Calculated properties

## Zn atom dissolved interstitially in amorphous SiOCN with 11% H content, mean over cells' lowest sites
DD-PBE0 on r²SCAN geometries results
remark: not checked against measurements; the glass is a bond-switching model
transition level above valence band (+2/0): 2.66 eV

## gas-phase reaction Mg(SiH3)2 → Mg(SiH3) + SiH3
a collision-limit estimate on PBE0-D3(BJ) results
remark: not checked against measurements
log10 of an upper bound on the high-pressure rate constant in s⁻¹ (400 °C): -0.6